Simulation summary

Formula, Symmetry, Case, Functional, Remark, Result
V_O with 2 added F near the a-SiO2/a-InGaZnO4 interface, -, at a depth of 1.6 Å in amorphous SiO2 from interface 1, DFT-HSE06, one site in one model; not checked against measurements, "energy released on binding 2 free F atoms at constant charge 0 9.98 eV; binding energy of 2 F relative to free atoms (positive = bound), with the Fermi level at the valence band maximum of amorphous InGaZnO4 3.65 eV; energy released on binding 2 free F atoms, for E_F at mid-gap of amorphous InGaZnO4 6.27 eV; E_bind(2 F) referenced to free atoms, positive for binding, at E_F = E_C of a-InGaZnO4 8.89 eV"
amorphous InGaZnO4 of low density (5.24 g/cm³), -, "O atom (bonded to 2 In, 1 Ga and 1 Zn; 2.67 Å from the defect) at an O vacancy holding one H (charge -1; as H on metal; the missing O was bonded to 1 In, 1 Ga and 1 Zn; nearest metals Ga at 1.8 Å, Zn at 2.1 Å, In at 2.3 Å, Zn at 2.9 Å and Zn at 3.2 Å)", DFT-r2SCAN, "not checked against measurements; a learned potential made the glass; it may ionize in a larger cell; metals trap two of the electrons, and in HSE06 such forms are almost never as stable as charge +1; without the cell's charged background, about 0.2 eV higher per unit of positive charge; with the core hole its sign may differ", initial-state oxygen 1s core-electron binding energy minus its mean value in the film without defects -0.03 eV; initial-state O 1s core-level binding energy shift relative to the same atom in the defect-free structure -0.13 eV
cyclo[C(CHC)CHCHCHCH](ads) → CHCHC(CHC)CHCH(ads) on Co(0001), -, -, harmonic transition-state theory on rev-vdW-DF2, this method missed its lab check on barriers, "decadic logarithm of the forward rate coefficient in s⁻¹ at 200 °C 4.4; decadic logarithm of the forward rate coefficient in s⁻¹ at 300 °C 5.8; decadic logarithm of the forward rate coefficient in s⁻¹ at 400 °C 6.9; 300 °C reverse rate constant, log10(k/s⁻¹) 8.2"
a (100) superlattice of rutile TiO2 and ZrO2, -, "1 and 3 cation planes in turn, stress-free, space group P2", DFT-PBEsol, not checked against measurements, "softest optical mode frequency at Γ (24 atoms per cell, LO-TO splitting not included) 81 cm-1; ω_max(Γ) (optical modes, 24-atom cell, no LO-TO splitting) 792 cm-1"
the reaction (Cp)* + O* → cyclo[CCHCHCHCH]* + OH* on Mo(111), -, -, RPBE//rev-vdW-DF2, "the barrier may be far too high, as the path may not begin at the reactant's lowest pose", activation energy relative to the separately adsorbed reactants 1.12 eV
gas-phase dissociative ionization e⁻ + Hacac → CH3C(O)CHC(CH2)OH⁺ (rearranged) + H + 2 e⁻, -, parent molecule: acetylacetone (enol), r2SCAN-D4//ωB97X-D3(BJ), -, 0 K thermochemical threshold energy 12.23 eV
gas-phase reaction cyclo[CH(CH2CH3)CH2CH2CH2CH2] → cyclo[CH2CH2CH2CH2CH] + C2H5, -, -, a collision-limit estimate on PBE0-D3(BJ) with Lindemann falloff, not checked against measurements, log10 of the upper limit to the rate constant in s⁻¹ at 300 °C in 100 Pa of N2 -10.4
clean (111) facet of Cu2O, -, "ordered monolayer of the carboxylic acid C12H22O2 (R-COOH → RCOO* + H*, R = undec-10-enyl, H* on a surface anion)", r2SCAN+rVV10 on rev-vdW-DF2 geometries, "this kind of calculation missed its lab check; a non-stoichiometric surface may be more stable; at one density or more, not every molecule is bonded to the surface; at one density or more, protons moved, so the layer isn't quite the equation's product; at one density or more, includes a rearrangement of the surface", most favorable packing density by energy per molecule (3.23 or 4.84) 3.23 molecules/nm²
hydrogen-terminated silicon (111) with one Si-H bond per top-layer atom, -, "etch step (*Si)3SiBr + Br2(g) → (*Si)2SiBr2 + *SiBr (Br2 breaking the Si-Si back bond), A_cell = 1.15 nm²", r2SCAN+rVV10, "a ligand bridges two atoms, which the equation doesn't show; other bonds change too", vibrational zero-point correction to the product energy with respect to the infinitely separated reactants 0.00 eV
Sb_5 cluster on the clean TiN(100) surface, -, most stable flat-lying geometry, r2SCAN+rVV10, -, minimum Sb-Sb interatomic distance in the cluster 2.75 angstrom; d_min(Ti_surf) 2.94 angstrom; total Bader charge of the cluster -1.21 e; Hirshfeld net spin population N↑ − N↓ of the cluster 0.0 Bohr magnetons; cluster/support interaction energy with the isolated cluster kept at its adsorbed geometry (positive for attraction) 4.99 eV
AlN (10-10) face with all top aluminum sites singly occupied by NH2 and all top nitrogen sites singly occupied by hydrogen, -, "Al atom (in C2H6Al; bonded to 2 C, and to 2 N of the surface) of the adsorbed product of the step N-H* + AlMe3 → N-AlMe2* + CH4, coverage 1.08 × 10¹⁴ cm⁻²", PBEsol ΔSCF on r2SCAN+rVV10 geometries, not checked against measurements; the product may have lower forms, core-level shift (CLS) of Al 2p3/2 relative to aluminum coordinated to 3 C in the free AlMe3 molecule -2.29 eV
4H-SiC, P63mc, "Cl on C's site next to a vacancy of Si, 4H polytype, charge +1, spin 1, on the hexagonal site of Si and the quasi-cubic site of C, about Cs symmetry, nucleus: Si with 4 C at 1.83 to 1.91 Å, 3.18 Å from the atom with the most spin, mean of 2 alike", PBEsol on HSE06 geometries, -, spin-up minus spin-down electron count in the atom's Voronoi cell 0.009 electrons